Calculated properties

Ni8GeSi7 [Pm]; PBEsol; E_f: -0.56 eV atom⁻¹
Zr₂Co₂AsSb [R3m]; PET-OMat-S (machine-learned potential); Hill shear modulus: 79.18 GPa; polycrystalline Young's modulus (Hill): 197.0 GPa; C11: 228.6 GPa; C12: 71.21 GPa; C13: 82.25 GPa; C33: 226.4 GPa
6H-SiC [P6₃mc], initial space group P63mc; PBE+D3(BJ) (remark: doubtful: it includes the strain energy of another functional's geometry); ΔE relative to the WZ phase: -3.91 meV/atom
Mg₅S₄Se [I4/mmm]; revTPSS; reciprocal of the direction-averaged inverse hole effective mass: 0.483 m₀
Cd₃Ag₂Cu₇ [P4̄m2], fixed Au₃Ag₂Cu₇ cell; WC (remark: doubtful); density of states within about 0.4 eV of the Fermi energy: 0.304 states/eV per atom
Ta₂WMo₃C₆ [Cm]; PET-OMat-S (machine-learned potential); minimum optical phonon frequency ω_min at the Γ point (imaginary modes negative): 39.12 cm-1
WMo₃S₈ [Pmm2], under biaxial strain of +1% in the (010) plane; r2SCAN+D3(BJ); maximum first-shell bond length around tungsten: 2.410 Å; lattice strain perpendicular to the (010) planes: -0.335 %
FeB [Pnma]; PBE; net magnetization: 0.56 Bohr magnetons per atom; vs measured: saturation moment per atom = 0.56 μB (extrapolated to 0 K)
PbRu₂SnO₆ [P4/mmm]; LDA (remark: doubtful: the cell isn't fully relaxed); V/N: 11.9 A^3/atom
CdMg₃O₄ [P3m1], strained +3.6% in shear between [0001] and [112̄0]; PBE; average electron effective mass: 0.32 m₀
InAl2BP4 [P3m1], +0.75% uniaxial strain along [0001]; r²SCAN; E(ε) − E(0): 0.681 meV/atom; uniaxial stress σ (positive in tension): 1.539 GPa
SrAl₂TiO₆ [P4/mmm], fixed SrAl₂ZrO₆ cell; PBE; calculated direct gap Eg,dir: 0.838 eV
B20 MnSi, +1.6% uniaxial strain parallel to [111]; AM05; net magnetization: 0.44 Bohr magnetons per atom; vs measured: unstrained MnSi (B20, P213): saturation moment per atom = 0.2 μB (spontaneous moment per Mn; helimagnetic in zero field)
SnSiGeAs₄ [P2]; PBE; shortest Ge nearest-neighbour distance: 2.502 Å; maximum first-shell bond length around germanium: 2.527 Å
YScInN₃ [P3̄m1], P3̄m1 ordering, 33% unlike pairs; HSE03; calculated band gap: 1.70 eV
MgZnO₂ [R3̄m], +1.2% uniaxial strain parallel to [0001]; GW (G0W0@PBE); calculated band gap: 4.10 eV; vs measured: Mg0.5Zn0.5O (alloy): band gap = 4.5 eV (film)